Cs2Pd3S4 in Fmmm; r2SCAN+rVV10; energy spacing of the two uppermost valence bands: 0.02 eV
NaLiTl2F8 in P2/m; r2SCAN; energy spacing of the two uppermost valence bands: 0.01 eV
monoclinic NaBe$_2$InF$_8$ in C2/m; r2SCAN; energy spacing of the two uppermost valence bands: 0.33 eV
Ca2PaNpO8 in P2/m; r2SCAN; energy spacing of the two uppermost valence bands: 0.11 eV